First-principles data

When tetragonal Sc3PtMn2 (P4/mmm) is calculated with r2SCAN, the elastic tensor component C13 is 59.08 GPa, the elastic tensor component C33 is 106.5 GPa, the elastic tensor component C44 is 48.76 GPa, the maximum local spin moment is 3.923 μB, the Poisson's ratio (Voigt–Reuss–Hill average) is 0.290 and the longitudinal sound speed in the polycrystalline material is 4.503 km s⁻¹.
When monoclinic ZrTaCoNi3 (Cm) (Cm order with 33% unlike pairs) is calculated with SevenNet-0 (machine-learned potential), the relative energy E_rel (reference: R3m ordering) is -8.472 meV per atom.
We ran HSE06+D3 on rhombohedral C3H12InN (R3m) (at 3 GPa) and found that its atomic volume is 9 Å^3/atom.
When TaNi7 (P-6m2) is calculated with vdW-DF2, the computed band gap is 0.0 eV.
We ran PBEsol on tetragonal ScPt5Sb (P4/mmm) and found that its electronic density of states near the Fermi level (within about 0.2 eV) is 0.165 states/eV per atom.
When orthorhombic AlGaTe3 (Pmm2) is calculated with HSE06, the crystal density is 4.899 g/cm3, the nearest-neighbor distance averaged over all atoms is 2.596 Å, the a-axis length is 4.187 Å, the unit cell dimension b is 12.68 Å, the c is 6.125 Å and the mean radius of the first coordination shell around the tellurium site is 2.640 Å.
When monoclinic Ag2ZnSiSSe3 (Cm) is calculated with LDA, the effective mass of electrons is 0.10 mₑ.
We ran r2SCAN on rhombohedral V4IrNi3 (R-3m) (remark: doubtful) and found that its crystal density is 9.443 g/cm3, its nearest-neighbor distance averaged over all atoms is 2.413 Å, its a-axis length is 4.157 Å, its c is 20.16 Å and its mean radius of the first coordination shell around the vanadium site is 2.631 Å.
We ran HSE06 on monoclinic BaCaMn4As4 (Pm) and found that its electronic density of states near the Fermi level (within about 0.2 eV) is 0.196 states/eV per atom and its maximum local spin moment is 4.131 μB.
We ran TASK on BaF2 (P4/nmm) and found that its computed minimum direct band gap is 8.839 eV. In the lab, BaF2 (fluorite, Fm-3m) shows a smallest direct gap of 11.0 eV (single crystal, Γ15-Γ1 interband transition, above exciton peak, reflection spectra).
When C18H10F3NO6S4 (P-1) is calculated with HSE06+D3(BJ), the computed band gap is 1.8 eV.
We ran rVV10 on monoclinic Hf4Se5S3 (Pm) (Pm order with 33% unlike pairs) and found that its computed band gap is 0.5 eV.